Computed values

Calculations on Ta2SiC in P6_3/mmc, No. 194 with PBEsol yield a formation energy per atom of -0.61 eV per atom. With HSE06, we obtain for Ru2AuGa4 in I4/mmm, No. 139 (remark: without LO-TO splitting) a highest-frequency Γ mode without LO–TO splitting of 246 cm⁻¹. With PET-OMAD-S (machine-learned potential), we obtain for Al3Ga2Sb2As3 in Cm a formation energy per atom of -0.27 eV per atom. Calculations on Au2ZnSiS4 in Pmn2_1, No. 31 ((001)-plane biaxial strain: -3.6%, cell clamped out of plane) with r2SCAN0 yield a theoretical direct band gap of 3.369 eV. Calculations on SrCaO2 in I4_1/amd, No. 141 (-1.5% axial strain in the [110] direction) with r2SCAN+D3(BJ)-ATM yield an atomic volume of 15.2 Å³ per atom. Calculations on Sc3ZnAl2 in P4/mmm, No. 123 (-3% (110) biaxial strain) with HSEsol yield a DOS near EF (about ±0.2 eV) of 0.391 states/eV per atom, an energy difference ΔE with respect to the unstrained lattice of 23.60 meV per atom and a mean biaxial stress (tension positive) of -7.228 GPa. Calculations on GaAl3N2P2 in Pm, No. 6 with GW (G₀W₀@HSE06) yield a theoretical direct band gap of 2.212 eV. Calculations on KRbCl2F2 in Cmcm, No. 63 with PBEsol+D3 yield a maximum zone-centre phonon frequency ω_max of the modelled cell of 438.0 cm⁻¹ and a RbClF–KClF mixing energy (I4/mmm endmembers as reference) of 6.035 meV per atom. Calculations on Nb4TeSe in Imma, No. 74 with r2SCAN+D3(BJ) yield a formation energy per atom of -0.49 eV per atom. Calculations on SrAgAl6 in P4/mmm with r2SCAN+SOC yield a DOS near EF (about ±0.2 eV) of 0.281 states/eV per atom. Calculations on SrAlInSnO6 in R3, No. 146 with r2SCAN yield an average electron effective mass of 0.28 m_0. With PBEsol, we obtain for MgB2Se4 in I4/m, No. 87 an elastic stiffness coefficient c33 of 142.6 GPa, an elastic stiffness coefficient c44 of 13.89 GPa, a maximum zone-centre phonon frequency ω_max of the modelled cell of 706.2 cm⁻¹, a Poisson's ratio (Voigt–Reuss–Hill average) of 0.237, a longitudinal wave speed cL in a polycrystal of 3.849 km s⁻¹ and a vt (polycrystal) of 2.260 km s⁻¹. Calculations on Na2Mg2PAs in P4mm, No. 99 with PBEsol (remark: doubtful) yield a hole effective mass (harmonic mean over directions) of 0.319 m_0. With LDA+SOC, we obtain for CaYS2 in P63/mmc a theoretical band-gap energy of 0.00 eV. Calculations on NbMoSe3Te in P3m1, No. 156 with LDA (remark: doubtful: it includes the strain energy of another functional's geometry) yield a formation energy per atom of -0.65 eV per atom. With PBEsol, we obtain for CsNaCrCl6 in P312 (remark: without LO-TO splitting) a highest-frequency Γ mode without LO–TO splitting of 335 cm⁻¹.